First-principles data

A15 Nb3Au, lattice fixed to that of Nb3Rh | PBE | electronic density of states near the Fermi level (within about 0.2 eV) 1.384 states/eV per atom
PbZnSSe in #25, lattice fixed to that of PbCdSSe | PBE (remark: doubtful) | electronic density of states near the Fermi level (within about 0.2 eV) 0.024 states/eV per atom
PtAu in #187, (0001) plane strained biaxially by +2.25%, remaining dimensions unchanged | PBEsol (remark: doubtful) | electronic density of states near the Fermi level (within about 0.2 eV) 0.571 states/eV per atom
Hf5AlSiC3 in #160, (0001) biaxial strain, ε = +2% | r2SCAN | electronic density of states near the Fermi level (within about 0.2 eV) 0.299 states/eV per atom
AuAl in #221 | AM05 | electronic density of states near the Fermi level (within about 0.2 eV) 0.353 states/eV per atom | Fermi velocity averaged over the Fermi surface 10.62 10⁵ m/s
LiNbSO in #25, -0.8% axial strain in the [100] direction | r2SCAN | electronic density of states near the Fermi level (within about 0.2 eV) 0.289 states/eV per atom | Fermi velocity averaged over the Fermi surface 2.953 10⁵ m/s
TaNb3N4 in R-3m | PW91 | electronic density of states near the Fermi level (within about 0.2 eV) 0.460 states/eV per atom
hcp Ag in #194, (0001) plane strained biaxially by +3%, remaining dimensions unchanged | PBE+D3(BJ) | electronic density of states near the Fermi level (within about 0.2 eV) 0.294 states/eV per atom | Fermi velocity averaged over the Fermi surface 13.01 10⁵ m/s | ⟨σ∥⟩ (tension positive) 6.271 GPa
VW3 in #65, (010) biaxial strain, ε = +2.4% | AM05 | electronic density of states near the Fermi level (within about 0.2 eV) 0.479 states/eV per atom | Fermi velocity averaged over the Fermi surface 5.953 10⁵ m/s | strain energy per atom 23.53 meV per atom | ⟨σ∥⟩ (tension positive) 10.18 GPa
InGa2PBi2 in #119 | PBEsol+D3(BJ) | electronic density of states near the Fermi level (within about 0.2 eV) 0.146 states/eV per atom
MoIr9 in #187 | rev-vdW-DF2 | electronic density of states near the Fermi level (within about 0.2 eV) 1.071 states/eV per atom
CoCu2 in Fm-3m | PBEsol (remark: doubtful: the average over energy may be far from the value at the Fermi level itself, and can even change the other way) | electronic density of states near the Fermi level (within about 0.2 eV) 1.802 states/eV per atom
WMo3 in P2/m | PBEsol | electronic density of states near the Fermi level (within about 0.2 eV) 0.568 states/eV per atom | Fermi velocity averaged over the Fermi surface 7.177 10⁵ m/s | GH 133.3 GPa | Hill Young's modulus EH 347.2 GPa | VRH Poisson's ratio 0.302 | longitudinal wave velocity of the polycrystalline aggregate 6.090 km/s
Mn3FeSi4 in R3 | LDA | electronic density of states near the Fermi level (within about 0.2 eV) 0.987 states/eV per atom | near-EF spin polarization -9.23 % | maximum atom-resolved spin moment 0.374 μB
PdNiGeSi in #26, (001) biaxial strain, ε = +1% | PBE | electronic density of states near the Fermi level (within about 0.2 eV) 0.301 states/eV per atom | strain energy per atom 1.452 meV per atom | ⟨σ∥⟩ (tension positive) 1.406 GPa
Rb2PdAgF6 in #139, ε = -3% along [001], all other strain components zero | PW91 | electronic density of states near the Fermi level (within about 0.2 eV) 0.392 states/eV per atom | strain energy per atom 4.093 meV per atom | uniaxial tensile stress (negative in compression) -2.894 GPa
HfTa4C5 in #71, ε = +1% along [001], all other strain components zero | LAK | electronic density of states near the Fermi level (within about 0.2 eV) 0.249 states/eV per atom
CoPbH3 in Cmcm, -1.2% biaxial strain in the (010) plane | rVV10 | electronic density of states near the Fermi level (within about 0.2 eV) 0.467 states/eV per atom | strain energy per atom 1.484 meV per atom | ⟨σ∥⟩ (tension positive) -1.685 GPa
HfTaN2 in #160 | PBE | electronic density of states near the Fermi level (within about 0.2 eV) 0.430 states/eV per atom | Fermi velocity averaged over the Fermi surface 5.208 10⁵ m/s
NbMoS2Se2 in #156, (0001) biaxial strain, ε = -0.8% | PBE | electronic density of states near the Fermi level (within about 0.2 eV) 0.464 states/eV per atom
Ta6PtPd in #123 | RPBE | electronic density of states near the Fermi level (within about 0.2 eV) 0.957 states/eV per atom
TiNbRuAl in #216, pressurized to 2.5 GPa | rev-vdW-DF2 | electronic density of states near the Fermi level (within about 0.2 eV) 1.298 states/eV per atom | Fermi velocity averaged over the Fermi surface 2.504 10⁵ m/s
CuAl in #187, -2.25% axial strain in the [0001] direction | LDA | electronic density of states near the Fermi level (within about 0.2 eV) 0.232 states/eV per atom | Fermi velocity averaged over the Fermi surface 8.481 10⁵ m/s | strain energy per atom 5.106 meV per atom | uniaxial tensile stress (negative in compression) -5.667 GPa
Ru2PtNiAl4 in #123 | revPBE | electronic density of states near the Fermi level (within about 0.2 eV) 0.274 states/eV per atom
Nb6BC3 in #38 | BLYP | electronic density of states near the Fermi level (within about 0.2 eV) 0.447 states/eV per atom
CuScSn2O6 in #25 | PBEsol (remark: doubtful) | electronic density of states near the Fermi level (within about 0.2 eV) 0.121 states/eV per atom
Ac2ZnSn in Fm-3m, -0.5% biaxial strain in the (001) plane | rSCAN | electronic density of states near the Fermi level (within about 0.2 eV) 0.788 states/eV per atom | Fermi velocity averaged over the Fermi surface 3.985 10⁵ m/s
CoSe in Fm-3m, at 3 GPa | PBE | electronic density of states near the Fermi level (within about 0.2 eV) 1.263 states/eV per atom | Fermi velocity averaged over the Fermi surface 4.040 10⁵ m/s | GH 36.72 GPa | Hill Young's modulus EH 101.3 GPa | C11 260.6 GPa | C12 78.37 GPa
TiCoNiAl in P4mm | PBE | electronic density of states near the Fermi level (within about 0.2 eV) 0.975 states/eV per atom | Fermi velocity averaged over the Fermi surface 2.573 10⁵ m/s
NdAuPb in #186, lattice fixed to that of NdAuSn | r2SCAN+D3(BJ) | electronic density of states near the Fermi level (within about 0.2 eV) 1.575 states/eV per atom | near-EF spin polarization 81.83 % | maximum atom-resolved spin moment 3.012 μB
TiSnS2Se2 in #10, (100) biaxial strain, ε = -1% | PBE+D3(BJ) | electronic density of states near the Fermi level (within about 0.2 eV) 0.235 states/eV per atom | strain energy per atom 1.794 meV per atom | ⟨σ∥⟩ (tension positive) -1.190 GPa
face-centered cubic Au, pressurized to 5 GPa | LDA | electronic density of states near the Fermi level (within about 0.2 eV) 0.275 states/eV per atom | Fermi velocity averaged over the Fermi surface 13.58 10⁵ m/s